DFT results

Co3AuO6 (#194)
functional: r²SCAN+U
V/N: 11 Å³ per atom

BaMgPF (#129)
functional: r²SCAN
computed E_g^dir: 2.13 eV

Mg3BiAs2P (#194)
functional: r²SCAN+rVV10
computed E_g^dir: 0.86 eV

NiMoO4 (#109)
functional: r²SCAN+U
altermagnetic (AM) stabilisation energy ΔE = min(E_non-AM) − min(E_AM): -6.2 meV per magnetic atom

MnInO2(BO3) (P3c1)
functional: r²SCAN+U
V/N: 10 Å³ per atom

In2Sb2S (R-3m), (11-26) surface
functional: r²SCAN+rVV10
remark: perhaps lowered by a distortion
γ_surf: 0.3 J/m2

Ti15MnC10 (R3m), double counting: fixed, bands: r2scan, kelvin: 600
functional: r²SCAN+DMFT at 600 K with a fixed double counting
DMFT magnetic-ion character of the band-edge states (lesser of the two edge values, 0 if there is no gap or a broad band defines it): 0.00 %

CrSnSeO4 (#4)
functional: r²SCAN+U+rVV10
V/N: 14 Å³ per atom

MnGaAlTe4 (#2)
functional: r²SCAN+rVV10
V/N: 32 Å³ per atom

Cs10CrAs14O4I2 (#1)
functional: r²SCAN
r2SCAN electronic dielectric constant: 4.24

Mn4Co (R-3m)
functional: r²SCAN
formation energy from the elements: -0.1 eV atom⁻¹

BaMn2Ge4As3 (#38)
functional: LDA
energy of the FM state above the lowest magnetic order (collinear or noncollinear): 258 meV per magnetic atom

Th4Mn2Ni8Be3Si3As4N4 (I4/mmm)
functional: r²SCAN
remark: the magnetic order is undecided
net spin moment: 0.3 Bohr magnetons per atom

Fe3RhO6 (#33)
functional: r²SCAN+U
stabilisation energy of non-collinear magnetic order with respect to the lowest-energy collinear order: 5.5 meV per magnetic atom
energy lowering due to spin noncollinearity with the structure frozen: 6.3 meV per magnetic atom
E(lowest coplanar or collinear) − E(noncoplanar): 0.0 meV per magnetic atom
stabilisation energy of the lowest-energy order found (collinear or non-collinear) with respect to the candidate's own magnetic order: 5.5 meV per magnetic atom
∠(S_i, S_j) for the closest spins that are neither parallel nor antiparallel: 18 °
net magnetization per magnetic atom after relaxation of the spin directions: 0.50 μ_B

Mo3PN4 (#160)
functional: r²SCAN+rVV10
net spin moment: 0.0 Bohr magnetons per atom

CaAu3BiF2 (P21/m)
functional: r²SCAN
V/N: 19 Å³ per atom

AgInO(AsO4) (#2)
functional: r²SCAN+rVV10
net spin moment: 0.0 Bohr magnetons per atom

Bi2FePdO6 (#6)
functional: r²SCAN+U+rVV10
largest site-resolved magnetic moment: 3.76 μ_B
μ_0M_s: 0.00 T
lowest energy among non-FM spin configurations, referenced to FM: -114 meV per magnetic atom

CaHfO (#129)
functional: r²SCAN
V/N: 17 Å³ per atom

Ga2Si (P63/mmc)
functional: r²SCAN
crystal density: 4.40 g/cc
ΔE vs. competing phases: 201 meV/atom
cohesive energy per atom: 3.25 eV atom⁻¹
total DOS at the Fermi energy: 0.36 per eV per atom

Li2Ba5W2TeO15 (#186)
functional: r²SCAN+U
net spin moment: 0.0 Bohr magnetons per atom

Cs2MnS2 (110) surface (#72)
functional: r²SCAN
γ_surf: 0.2 J/m2

Th3Pt4Sb4 (P-43m)
functional: r²SCAN
V/N: 28 Å³ per atom

Y3O4 (#15)
functional: r²SCAN
V/N: 16 Å³ per atom